First-principles data

Calculations on tetragonal Ru2CaSb2 (I4/mmm, #139) with r²SCAN yield a formation energy from the elements of -0.45 eV/atom.

With PBEsol, we obtain for InGaBSb3 (Cm) a formation energy from the elements of 0.17 eV/atom.

With LDA, we obtain for Rb2YScSeS3 (Pm) a formation energy from the elements of -1.89 eV/atom.

Calculations on rhombohedral Zn2CuBa (R-3m, #166) with OFR2 (remark: doubtful: it includes the strain energy of another functional's geometry) yield a formation energy from the elements of -0.17 eV/atom.

Calculations on orthorhombic Ir2Nb3Zr3 (Pmm2, #25) with PBEsol yield a formation energy from the elements of -0.43 eV/atom.

With r2SCAN+SOC, we obtain for AcInTe2 (P21/m) a formation energy from the elements of -1.31 eV/atom.

With PET-MAD-S 1.6 (machine-learned potential), we obtain for monoclinic LiYCaS3 (C2/m, #12) a formation energy from the elements of -2.23 eV/atom.

Calculations on tetragonal RhMo7 (P4/mmm, #123) with mBEEF (remark: doubtful: it includes the strain energy of another functional's geometry) yield a formation energy from the elements of 0.07 eV/atom.

Calculations on hexagonal Al3PtTa2 (P63/mmc, #194) with rev-vdW-DF2 yield a formation energy from the elements of -0.61 eV/atom.

Calculations on TiNbFe (Imma) with LDA (remark: doubtful: it includes the strain energy of another functional's geometry) yield a formation energy from the elements of -0.10 eV/atom.

Calculations on VW2N3 (R32) with LDA yield a formation energy from the elements of -1.19 eV/atom.

Calculations on cubic NiIrScY (F-43m, #216) with LDA yield a formation energy from the elements of -0.67 eV/atom.

Calculations on KAgHfF6 (P312) with PET-MAD-S 1.6 (machine-learned potential) yield a formation energy from the elements of -3.23 eV/atom.

Calculations on tetragonal Cu2HfSc3 (P4/mmm, #123) with optPBE-vdW yield a formation energy from the elements of -0.19 eV/atom.

With AM05, we obtain for rhombohedral ordered Mg0.2Zn0.8S0.8Te0.2 (R3m, #160) (remark: doubtful: it includes the strain energy of another functional's geometry) a formation energy from the elements of -0.72 eV/atom.

Calculations on stannite-type CdCu2GeTe4 with r²SCAN yield a formation energy from the elements of -0.23 eV/atom.

Calculations on Ga5N2P2As (R3m) with HSE06 yield a formation energy from the elements of -0.22 eV/atom.

Calculations on MnCo4Ga3 (R-3m) with HSE06 (remark: doubtful) yield a formation energy from the elements of -0.21 eV/atom.

Calculations on rhombohedral Ga2CuBa (R-3m, #166) with rev-vdW-DF2 (remark: doubtful: it includes the strain energy of another functional's geometry) yield a formation energy from the elements of -0.33 eV/atom.

With HSE06, we obtain for rhombohedral Cd2HgBeS4 (R3m, #160) a formation energy from the elements of -0.64 eV/atom.

With PET-OMAD-S (machine-learned potential), we obtain for rhombohedral Cu3Na2KP2 (R-3m, #166) a formation energy from the elements of -0.33 eV/atom.

Calculations on orthorhombic VTaB4 (Immm, #71) with HSE06 yield a formation energy from the elements of -0.74 eV/atom.

With PET-MAD-S 1.6 (machine-learned potential), we obtain for W2V2CN3 (Pm) a formation energy from the elements of -0.50 eV/atom.

With r2SCAN+D3(BJ)-ATM, we obtain for Cd3Nb2O8 (C2/m) (remark: doubtful: it includes the strain energy of another functional's geometry) a formation energy from the elements of -2.15 eV/atom.